Calculated properties

Within rev-vdW-DF2, the band of the antisymmetric deformation of CH3 bonded to O (6 modes per cell) at the reacting site after the step N-H* + Hf(OMe)4 → N-Hf(OMe)3* + MeOH on β-Si3N4(0001) with 6.0 NH2/nm² and 6.0 NH/nm² (supercell cross-section 1.5 nm²) (remark: such values missed their lab check in r2SCAN+rVV10; the product may have lower forms) is found to have an intensity-weighted mean harmonic frequency of 1439 cm^-1.